r2SCAN+rVV10 gives C11H8Cl2N2OS (#2) a S quadrupolar coupling magnitude of 28.1 MHz and a max. NQR freq. (S) of 14.6 MHz. r2SCAN gives LaMg5Zn2 (#71) a Zn quadrupolar coupling magnitude of 5.51 MHz and a max. NQR freq. (Zn) of 1.61 MHz. r2SCAN predicts that MnCuAu4 (#123) has a Cu quadrupolar coupling magnitude of 1.00 MHz and a max. NQR freq. (Cu) of 0.500 MHz. r2SCAN gives CaNi2P4 (Fddd) a Ni quadrupolar coupling magnitude of 7.55 MHz, a max. NQR freq. (Ni) of 3.94 MHz, an electric field gradient V_zz at P of 6.83 ×10²¹ V/m² and an asymmetry parameter of the electric field gradient at P of 0.81. r2SCAN predicts that Gd2Pd2Cd (#127) has a Pd quadrupolar coupling magnitude of 148 MHz, a max. NQR freq. (Pd) of 42.3 MHz, an electric field gradient V_zz at Cd of 7.29 ×10²¹ V/m² and an asymmetry parameter of the electric field gradient at Cd of 0.05. r2SCAN gives SrInGe (#12) an In quadrupolar coupling magnitude of 107 MHz, a max. NQR freq. (In) of 16.9 MHz, an electric field gradient V_zz at Ge of 4.53 ×10²¹ V/m², an asymmetry parameter of the electric field gradient at Ge of 0.47, a Ge quadrupolar coupling magnitude of 21.5 MHz and a max. NQR freq. (Ge) of 3.51 MHz. r2SCAN+U predicts that KCuCl2F (#140) has a Cu quadrupolar coupling magnitude of 82.6 MHz, a max. NQR freq. (Cu) of 43.0 MHz, an electric field gradient V_zz at Cl of 13.2 ×10²¹ V/m², an asymmetry parameter of the electric field gradient at Cl of 0.32, a Cl quadrupolar coupling magnitude of 26.2 MHz and a max. NQR freq. (Cl) of 13.3 MHz. r2SCAN gives Sc2Hf2Zr3 (C2/m) a Hf quadrupolar coupling magnitude of 1225 MHz and a max. NQR freq. (Hf) of 243 MHz. r2SCAN+rVV10 gives Rb3K3Te2S4 (#189) a K quadrupolar coupling magnitude of 1.49 MHz, a max. NQR freq. (K) of 0.752 MHz, an electric field gradient V_zz at Te of 85.8 ×10²¹ V/m², an asymmetry parameter of the electric field gradient at Te of 0.00, an electric field gradient V_zz at S of 28.6 ×10²¹ V/m² and an asymmetry parameter of the electric field gradient at S of 0.00. r2SCAN predicts that Ga4As3N (#215) has an As quadrupolar coupling magnitude of 61.0 MHz, a max. NQR freq. (As) of 30.5 MHz and an electric field gradient V_zz at N of 0.00 ×10²¹ V/m². r2SCAN gives Ba2Mg6In (C2/m) an In quadrupolar coupling magnitude of 161 MHz and a max. NQR freq. (In) of 26.2 MHz. r2SCAN+rVV10 predicts that Rb3Bi2ScS6 (C2/m) has a Sc quadrupolar coupling magnitude of 4.02 MHz and a max. NQR freq. (Sc) of 0.854 MHz. r2SCAN+rVV10 predicts that C4H2O4N2 (#14) has a N quadrupolar coupling magnitude of 2.56 MHz and a max. NQR freq. (N) of 2.21 MHz. r2SCAN predicts that MgPd2In2 (#164) has a Pd quadrupolar coupling magnitude of 42.0 MHz, a max. NQR freq. (Pd) of 12.6 MHz, an electric field gradient V_zz at In of -13.4 ×10²¹ V/m², an asymmetry parameter of the electric field gradient at In of 0.00, an In quadrupolar coupling magnitude of 250 MHz and a max. NQR freq. (In) of 41.7 MHz. r2SCAN gives KGeIO6 (P312) a Ge quadrupolar coupling magnitude of 7.31 MHz, a max. NQR freq. (Ge) of 1.22 MHz, an electric field gradient V_zz at I of 2.72 ×10²¹ V/m², an asymmetry parameter of the electric field gradient at I of 0.00, an I quadrupolar coupling magnitude of 45.3 MHz and a max. NQR freq. (I) of 13.6 MHz. r2SCAN gives HfIrGa (#189) a Ga quadrupolar coupling magnitude of 26.2 MHz and a max. NQR freq. (Ga) of 13.1 MHz.